First-principles data

formula & system & functional & remark & intrinsic coercive field from the path's steepest slope (forward) [MV/cm] & intrinsic coercive field from the path's steepest slope (backward) [MV/cm] \\
\hline
polar o-phase ZrO2 (Pca21, No. 29) with anion-site fractions of 1.56% N and 1.56% F & unclamped Zr32O62NF supercell, homogeneous polarization inversion via centrosymmetric Pbcm, O shifting across the cation planes & LDA & the same calculation in r2SCAN+rVV10 missed its lab check; real films switch at far lower fields & 15.6 & 15.5 \\
Ti-alloyed polar Pca2₁ ZrO2 with Ti on 12.5% of cation sites & biaxially strained (-2%) (111) film, single Zr28Ti4O64 SQS, coherent polarization reversal, O-crossing path through Pbcm (cation planes traversed) & LDA & the same calculation in r2SCAN+rVV10 missed its lab check; real films switch at far lower fields & 11.6 & 11.3 \\
polar orthorhombic (Pca21) HfO2 with Y on 6.25% of the cation sites and Ta on 6.25% of the cation sites & (001) film at 0% biaxial strain, one quasi-random Hf28Y2Ta2O64 cell, uniform polarization reversal with the polar and spacer layers swapping roles & GGA-PBEsol & the same calculation in r2SCAN+rVV10 missed its lab check; real films switch at far lower fields & 15.2 & 14.9 \\
polar orthorhombic (Pca21) ZrO2 with Be on 3.12% of the cation sites and compensating vacancies on 1.56% of the O sites & (001) film at 0% biaxial strain, one quasi-random Zr31BeO63 cell, uniform polarization reversal with the polar and spacer layers swapping roles & r2SCAN+rVV10 & this method missed its lab check; real films switch at far lower fields & 7.1 & 8.1 \\
wurtzite Al0.75Sc0.25N doped with Si (6.25% of cation sites), charge-compensated by cation vacancies (2.08% of cation sites) & ε = +2% (biaxial), (0001) film, Al32Sc12Si3N48 SQS supercell, collective wurtzite-to-wurtzite inversion via the layered-hexagonal geometry & r2SCAN+rVV10 & this method missed its lab check; real films switch at far lower fields & 18.8 & 19.5 \\